First-principles data

## RuIrCo₄ (space group C2/m)
HSE03 results
remark: doubtful: the cells may be in different spin or electronic states, so their differences needn't come from the stated change
magnetic moment: 1.85 Bohr magnetons per atom

## Zr₆InSi (space group P6̄m2)
optB88-vdW results
D(E) averaged from about 0.2 eV below to about 0.2 eV above EF: 0.670 states/eV per atom